compound; symmetry; system; method; remark; result
TiNb4Ge3; I4/mcm; (101) surface, 11.2 Å film; vdW-DF3-opt2; -; density of states within about 0.2 eV of the Fermi level 0.738 states/eV per atom
monoclinic Pb₃Sn₃SeTe₅; P2/m; Al-on-Pb substitution (next to 6 Te), 1/6 substitution; r²SCAN; -; "lattice constant a 7.741 Å; lattice constant b 4.498 Å; lattice constant c 10.94 Å; mean distance from the doped site to its 6 nearest neighbours 2.977 Å; change in volume per atom -3.018 %"
monoclinic Bi₃SbGa₂Te₉; Cm; free-standing 2D crystal, 2-layer stack; r²SCAN; doubtful; ionization potential 5.05 eV
tetragonal MnCo₃Al₄(110) surface; P4/mmm; thickness t = 4.0 Å; HSEsol; doubtful: it includes the strain energy of another functional's geometry; surface energy 1.90 J/m²
Mg2CdO3; C2/c; -; vdW-DF-cx; doubtful: it includes the strain energy of another functional's geometry; formation energy -2.32 eV per atom
trigonal Ba₃Ti₂PbO₉; P-3m1; neutral Ba self-interstitial, pure-element reservoirs, 30-atom supercell; r2SCAN+rVV10; -; formation energy 4.82 eV
tetragonal SrPt₂Cd₄; P4₂/mnm; Pd-on-Pt substitution, 1/8 substitution; HSE06; -; substitution energy 0.05 eV
monoclinic RbHS(010) surface; P2₁/m; thickness t = 20.2 Å; HSE06; -; electron affinity 1.38 eV
tetragonal MgIrZn(110) surface; I4mm; thickness t = 17.8 Å; HSE06; -; density of states within about 0.2 eV of the Fermi level 0.283 states/eV per atom
Mo3WCr9; R3m; -; r2SCAN+rVV10; -; volume 12.8 Å³ per atom
tetragonal Sc₂MoMn(110) surface; P4mm; thickness t = 6.4 Å; r2SCAN+rVV10; -; density of states within about 0.2 eV of the Fermi level 0.898 states/eV per atom
delafossite PtCoO₂; -; Lu-on-Pt substitution, 1/7 substitution; MS0; -; density of states within about 0.4 eV of the Fermi level 0.214 states/eV per atom